Computed values

Crystal, Space group, Theory, Cell volume per atom [Å3/atom]
Bi2SSb2Se3Te2, Cm, PET-MAD-S 1.6+D3(BJ) (machine-learned potential), 29.5